According to r2SCAN on HSE06 geometries, a vacancy of O in HfZrO4 (space group Pc) (polar orthorhombic phase, Hf and Zr in alternate (001) planes, charge +1, spin 1/2, on the O site with 1 Hf and 2 Zr at a mean 2.11 Å, about C1 symmetry, nucleus: Zr with 6 O at 2.10 to 2.22 Å, with the most spin) has a quadrupolar coupling constant of ⁹¹Zr of -56.5 MHz and a spin density integrated over the atom's Voronoi cell of 0.276 electrons. According to hybrid DFT (HSE06), a vacancy of Zr in monoclinic ZrO2 (space group P21/c) (charge -3, spin 1/2, about C1 symmetry, nucleus: Zr with 7 O at 1.96 to 2.32 Å, 4.68 Å from the atom with the most spin) (remark: this charge is never the stable one) has a quadrupolar coupling constant of ⁹¹Zr of -40.2 MHz, a nuclear quadrupole coupling asymmetry η of 0.10 and a spin density integrated over the atom's Voronoi cell of 0.001 electrons.